We ran PET-OMat-S (machine-learned potential) on monoclinic CoIrNi2Si4 (Pm, No. 6) ((001)-plane biaxial strain: -1.2%) and found that its strain energy Es is 3.403 meV atom⁻¹ and its average in-plane stress (tensile positive) is -3.695 GPa. When trigonal ordered GaTe0.25Se0.75 (P3m1, No. 156) ((0001)-plane biaxial strain: -3%) is calculated with PBE+D3(BJ), the strain energy Es is 16.11 meV atom⁻¹ and the average in-plane stress (tensile positive) is -3.509 GPa. We ran PBEsol on monoclinic CN5Ti6 (P2/m, No. 10) (+1.5% strain applied along the [010] axis) and found that its strain energy Es is 2.905 meV atom⁻¹ and its axial stress under uniaxial loading (tensile positive) is 6.855 GPa. When quartz (silicon(IV) oxide) (P3_221, No. 154) ((0001)-plane biaxial strain: -1%) is calculated with PET-OMAD-S+D3(BJ) (machine-learned potential), the strain energy Es is 0.635 meV atom⁻¹ and the average in-plane stress (tensile positive) is -0.841 GPa. When monoclinic NbVW2 (P2/m, No. 10) (-1.2% strain applied along the [010] axis) is calculated with SevenNet-l3i5 (machine-learned potential), the strain energy Es is 0.911 meV atom⁻¹ and the axial stress under uniaxial loading (tensile positive) is -1.503 GPa. We ran PBEsol on hexagonal InMo3Te3 (P6_3/m, No. 176) ((11-20)-plane biaxial strain: +1%) and found that its strain energy Es is 1.871 meV atom⁻¹ and its average in-plane stress (tensile positive) is 1.279 GPa. We ran MACE-MPA-0 (machine-learned potential) on rhombohedral ordered Sc0.8In0.2N (R-3m, No. 166) ((0001)-plane biaxial strain: -1%) and found that its strain energy Es is 3.435 meV atom⁻¹ and its average in-plane stress (tensile positive) is -4.745 GPa. We ran PBEsol on Cu2GaAlO4 (P-3m1) (-1% uniaxial strain along [0001]) and found that its strain energy Es is 1.636 meV atom⁻¹ and its axial stress under uniaxial loading (tensile positive) is -4.848 GPa. When rhombohedral ordered Ge0.75Si0.25 (R3m, No. 160) (shear strain of +3.6% between the [0001] and [11-20] directions) is calculated with PBEsol, the strain energy Es is 4.221 meV atom⁻¹ and the shearing stress (τ) is 1.695 GPa. We ran PBEsol on tetragonal zirconium orthogermanate (I4_1/a, No. 88) (+1.5% strain applied along the [001] axis) and found that its strain energy Es is 1.651 meV atom⁻¹ and its axial stress under uniaxial loading (tensile positive) is 3.666 GPa. When orthorhombic strontium zirconium trioxide (Pnma, No. 62) (-0.75% strain applied along the [010] axis) is calculated with PBEsol, the strain energy Es is 0.602 meV atom⁻¹ and the axial stress under uniaxial loading (tensile positive) is -1.820 GPa. When K2NiF4-type dipotassium manganese tetrafluoride ((001)-plane biaxial strain: -0.5%) is calculated with SevenNet-l3i5+D3(BJ) (machine-learned potential), the strain energy Es is 0.214 meV atom⁻¹ and the average in-plane stress (tensile positive) is -0.421 GPa. We ran PBE on trigonal CCdSeZr (P3m1, No. 156) (-2% strain applied along the [0001] axis) and found that its strain energy Es is 1.740 meV atom⁻¹ and its axial stress under uniaxial loading (tensile positive) is -1.086 GPa. When SnGeO2 (P4/nmm) (+1.5% biaxial strain in the (001) plane) is calculated with vdW-DF-cx, the strain energy Es is 4.088 meV atom⁻¹ and the average in-plane stress (tensile positive) is 2.655 GPa. We ran MACE-MPA-0+D3(BJ) (machine-learned potential) on tetragonal anhydrous lithium hydroxide (P4/nmm, No. 129) (uniaxial [100] strain of +1.5%, laterally clamped) and found that its strain energy Es is 0.457 meV atom⁻¹ and its axial stress under uniaxial loading (tensile positive) is 1.096 GPa. When rhombohedral Lu2Zn17 (R-3m, No. 166) ((0001)-plane biaxial strain: +0.8%) is calculated with PET-OMAD-S (machine-learned potential), the strain energy Es is 1.029 meV atom⁻¹ and the average in-plane stress (tensile positive) is 1.364 GPa.